First-principles data

When ordered TaGa0.75Al0.25 (Pmm2, orthorhombic) (ε_[001] = +1.5%, uniaxial) is calculated with DFT (PBEsol), the density of states within about 0.2 eV of the Fermi level is 0.242 states/eV per atom, the energy relative to the unstrained cell is 2.464 meV/atom and the uniaxial stress, positive in tension is 3.154 GPa.
When C15 UMn2 is calculated with DFT (r2SCAN) (remark: doubtful), the density of states within about 0.2 eV of the Fermi level is 1.119 states/eV per atom, the spin polarisation near the Fermi level is -56.73 % and the largest spin moment on one atom is 3.001 μB.
We ran hybrid DFT (HSE06) on LaSmRh4Si4 (Cmmm, orthorhombic) (under biaxial strain of -0.5% in the (010) plane) (remark: doubtful) and found that its density of states within about 0.2 eV of the Fermi level is 0.329 states/eV per atom and its spin polarisation near the Fermi level is 0.12 %.
We ran SG4 on Zr2IrPt3Si4 (P-4m2) and found that its density of states within about 0.2 eV of the Fermi level is 0.183 states/eV per atom.
We ran MN15-L on Mn4FeAl5 (P4/mmm, tetragonal) (remark: doubtful) and found that its density of states within about 0.2 eV of the Fermi level is 0.471 states/eV per atom, its spin polarisation near the Fermi level is -18.09 % and its largest spin moment on one atom is 3.506 μB.
We ran SG4 on ZrNb2Al4 (I4/mmm) and found that its density of states within about 0.2 eV of the Fermi level is 0.319 states/eV per atom.
When Sc3Zn4Si2 (P-62m, hexagonal) is calculated with DFT (PBEsol), the density of states within about 0.2 eV of the Fermi level is 0.358 states/eV per atom, the shear modulus (Hill average) is 77.96 GPa, the Young's modulus (Hill average) is 187.4 GPa, the elastic constant C11 is 193.8 GPa, the elastic constant C12 is 49.77 GPa and the elastic constant C13 is 67.17 GPa.
We ran DFT (LDA) on TaRh5 (Cmmm, orthorhombic) and found that its density of states within about 0.2 eV of the Fermi level is 0.828 states/eV per atom.
We ran r2SCAN+D3(BJ) on TaTe2 (R3m, rhombohedral) (pressure: 6 GPa) and found that its density of states within about 0.2 eV of the Fermi level is 0.779 states/eV per atom and its mean Fermi velocity is 3.033 10⁵ m/s.
When Sn2TaSe4Te2 (P3m1, trigonal) is calculated with hybrid DFT (HSE06), the density of states within about 0.2 eV of the Fermi level is 0.250 states/eV per atom.
We ran DFT (r2SCAN) on Pb3GeO (Pm-3m, cubic) (remark: doubtful) and found that its density of states within about 0.2 eV of the Fermi level is 0.211 states/eV per atom.
When MoRu3Ni2 (Amm2) (+2% uniaxial strain along [100], other dimensions held) is calculated with DFT (PBEsol), the density of states within about 0.2 eV of the Fermi level is 1.065 states/eV per atom, the energy relative to the unstrained cell is 7.995 meV/atom and the uniaxial stress, positive in tension is 10.07 GPa.
We ran DFT (LDA) on Ca5Pt4 (C2/m, monoclinic) (under biaxial strain of +2.25% in the (001) plane) (remark: doubtful: the k-mesh, or the interpolation on it, may be too coarse) and found that its density of states within about 0.2 eV of the Fermi level is 0.289 states/eV per atom.
We ran DFT (r2SCAN) on Sc4Fe3Pd (Cmmm, orthorhombic) (using the Sc4Ru3Pd cell parameters) and found that its density of states within about 0.2 eV of the Fermi level is 1.112 states/eV per atom, its spin polarisation near the Fermi level is -56.17 % and its largest spin moment on one atom is 2.543 μB.
We ran DFT (r2SCAN) on Ca2Pt2Pd2P3 (I-4m2, tetragonal) and found that its density of states within about 0.2 eV of the Fermi level is 0.374 states/eV per atom.
When ZrPtSe4 (P2/m, monoclinic) is calculated with rev-vdW-DF2, the density of states within about 0.2 eV of the Fermi level is 0.094 states/eV per atom.
We ran vdW-DF3-opt2 on CoSn2 (I4/mcm, tetragonal) (ε_[001] = -2.25%, uniaxial) and found that its density of states within about 0.2 eV of the Fermi level is 0.472 states/eV per atom.
When Sc3Ga (Immm, orthorhombic) is calculated with DFT (LDA), the density of states within about 0.2 eV of the Fermi level is 0.943 states/eV per atom and the mean Fermi velocity is 2.587 10⁵ m/s.
We ran DFT (PBEsol) on MnNb4 (C2/m, monoclinic) and found that its density of states within about 0.2 eV of the Fermi level is 0.838 states/eV per atom.
When Au3Cu7 (C2/m, monoclinic) (ε_[100] = -1.2%, uniaxial) is calculated with r2SCAN+SOC, the density of states within about 0.2 eV of the Fermi level is 0.274 states/eV per atom.
When Ni5Ag3 (Cmmm, orthorhombic) (using the Ni5Cu3 cell parameters) is calculated with DFT (PBEsol), the density of states within about 0.2 eV of the Fermi level is 1.182 states/eV per atom, the spin polarisation near the Fermi level is -51.76 % and the largest spin moment on one atom is 0.382 μB.
We ran MS-B86bl on BaPt3Ge (I4mm, tetragonal) (using the BaAu3Ge cell parameters) and found that its density of states within about 0.2 eV of the Fermi level is 0.634 states/eV per atom.
When AgNi2VS4 (P-42m, tetragonal) is calculated with rev-vdW-DF2+SOC, the density of states within about 0.2 eV of the Fermi level is 0.808 states/eV per atom, the largest spin moment on one atom is 0.502 μB and the largest orbital moment on one atom, in size is 0.056 μB.
We ran TPSS on Sc3TiPd4 (I4/mmm, tetragonal) and found that its density of states within about 0.2 eV of the Fermi level is 0.949 states/eV per atom.